Simulation summary

formula & space group & system & functional & result \\
\hline
TeSe2 & C2, #5 & two-dimensional crystal, 1-layer-thick film & LDA & ionization potential 5.71 eV \\
YLaSeS & R3m, #160 & point defect Hf_Y, 1-in-7 replacement & r2SCAN+SOC & density of states within about 0.4 eV of the Fermi level 0.449 states/eV per atom \\